formula & system & method & remark & oxygen-17 quadrupolar coupling C_Q [MHz] \\
\hline
glassy InGaZnO4 & O atom (bonded to 3 In and 1 Ga; 3.40 Å from the defect) at an O vacancy holding one H (charge -1; as H on metal; the missing O was bonded to 3 In and 1 Ga; nearest metals In at 1.6 Å, In at 1.8 Å, In at 2.2 Å, Zn at 3.5 Å and Ga at 3.6 Å) & LAK on r2SCAN geometries & such values missed their lab check; a learned potential made the glass; metals trap two of the electrons, and in HSE06 such forms are almost never as stable as charge +1 & 1.56 \\